Simulation summary

Task: estimate the SOGGA result for a neutral vacancy on the Al sublattice in YMnAlS4 (Imma, no. 74) (28-atom cell) (remark: not the ground state).
Answer: D(E) averaged from about 0.4 eV below to about 0.4 eV above E_F 0.248 states/eV per atom, near-E_F spin polarization 77.74 %, total spin moment per cell 16.96 Bohr magnetons and maximum site-projected spin moment 3.773 Bohr magnetons

Task: estimate the HISS result for a Pt2Ag3(001) slab (I4/mmm, no. 139) (10.3 Å film).
Answer: D(E) averaged from about 0.2 eV below to about 0.2 eV above E_F 0.287 states/eV per atom

Task: estimate the HSE06+D3 result for a 2D form of Ti2PdS6 (P-1, no. 2) (1 layer).
Answer: computed bandgap energy 1.0 eV

Q: What does LDA give for W substituting for Zn in stannite Cu2ZnGeS4 (I-42m) (1 in 4) (remark: doubtful: the moment doesn't fit the electron count, so bands are partly filled on this k-mesh)?
A: The computed occupied-unoccupied gap is 0.000 eV.

Q: What does PBEsol+DMFT give for the neutral Xe interstitial in TlCrF6 (R-3, no. 148) (32-atom cell)?
A: The largest long-lived d-shell local moment in the paramagnetic state is 2.940 Bohr magnetons and the maximum short-time (τ = 0) d-shell moment is 3.029 Bohr magnetons.

Q: What does HSE06@PBE give for a LaCO(010) slab (C2/m, no. 12) (4.0 Å film)?
A: The ionisation energy is 5.8 eV.

Q: What does MS2 give for Ca2PtNi3 (R-3m, no. 166)?
A: The D(E) averaged from about 0.4 eV below to about 0.4 eV above E_F is 0.787 states/eV per atom.

Task: estimate the HSE06 result for a neutral vacancy on the B sublattice in Sc2Rh6B (Fm-3m, no. 225) (36-atom cell).
Answer: D(E) averaged from about 0.4 eV below to about 0.4 eV above E_F 0.547 states/eV per atom

Q: What does HSE06+D3(BJ) give for In4Ga4Se7Te (Pm)?
A: The computed max. energy gap near E_F is 1.265 eV and the computed occupied-unoccupied gap is 1.265 eV.

Q: What does PBEsol give for a neutral Zr-on-Cu antisite in ZrRh2Cu (Fm-3m, no. 225) (32-atom cell, from the pure elements)?
A: The formation enthalpy is -2.0 eV.

Task: estimate the r2SCAN result for Nb6Mo5Al (Immm, no. 71).
Answer: a 4.533 angstrom, unit-cell parameter b 6.476 angstrom, lattice parameter c 13.67 angstrom, calculated density 8.805 g/cc, average distance from each atom to its closest neighbor 2.764 angstrom and minimum nearest-neighbour distance 2.751 angstrom

Q: What does LDA give for substitutional Al on the In site (site 1 of 2) in monoclinic InVO4 (C2/m, no. 12) (1 in 4)?
A: The computed max. energy gap near E_F is 2.773 eV and the computed occupied-unoccupied gap is 2.773 eV.